{"compound": "amorphous InGaZnO4 of low density (5.53 g/cm³)", "system": "In atom (bonded to 6 O; 2.72 Å from the defect) at interstitial H (charge +1; as a hydroxyl; nearest metals Ga at 2.4 Å, In at 2.7 Å, Ga at 2.8 Å, Zn at 2.9 Å and Ga at 2.9 Å)", "method": "HSE06 on r2SCAN geometries", "remark": "such values missed their lab check, which had only other elements; a learned potential made the glass; the sign means little, as η is near 1", "QCC C_Q for In-115 [MHz]": 143}